First-principles data

Task: estimate the GAM result for Cu2NiAu3Ag3In6 (R3) (remark: doubtful: it includes the strain energy of another functional's geometry).
Answer: E$_{form}$ 0.1 eV per atom

Q: What does r2SCAN+D3(BJ)-ATM give for Sb$_{Te}$ in K2 Pt1 Te2 (C2/m) (1-in-14 replacement)?
A: The net μ$_{spin}$ per cell is 1 μ_B and the largest single-site spin moment (m$_{max}$) is 0.241 μ_B.